Crystal	Space group	System	Method	Remark	Substitutional energy [eV]
tetragonal CaLa4Se5	I4/m	Te dopant on a Se site (next to 1 Ca and 5 La), 1 in every 15 substituted	N12	doubtful: it includes the strain energy of another functional's geometry	1.0